Simulation summary

1. SrScAu (space group P4/nmm): DFT-r2SCAN permittivity at 633 nm (ε1) -1.4, permittivity at 633 nm (ε2) 14